{"formula": "CoSi2", "sg": "Fm-3m", "case": "randomly placed B atoms on Si sites, 5.8 per 100 lattice sites, or 9% of the Si sites", "xc": "PBEsol", "remark": "many defects may have changed form on relaxing", "minimum interatomic distance r_min for B-B pairs [Å]": 3.04, "closest B···Co contact [Å]": 1.98, "closest B···Si contact [Å]": 2.14, "minimum interatomic distance r_min for Co-Co pairs [Å]": 2.56, "closest Co···Si contact [Å]": 2.18, "minimum interatomic distance r_min for Si-Si pairs [Å]": 2.43}
{"formula": "orthorhombic NiSi", "sg": "Pnma, no. 62", "case": "boron atoms randomly occupying silicon lattice sites, 12% of Si sites, equivalent to 6.2 per 100 total lattice sites", "xc": "PBEsol", "remark": "a cell changed shape, which a film might not allow", "minimum interatomic distance r_min for B-B pairs [Å]": 2.39, "closest B···Si contact [Å]": 2.36, "closest B···Ni contact [Å]": 2.02, "minimum interatomic distance r_min for Si-Si pairs [Å]": 2.50, "closest Si···Ni contact [Å]": 2.18, "minimum interatomic distance r_min for Ni-Ni pairs [Å]": 2.40}